First-principles data

At the PW91 level, Ga2Al2SbAs3 [No. 42] (+5.4% shear, axes [001] and [010]) shows a calculated bandgap of 0.38 eV.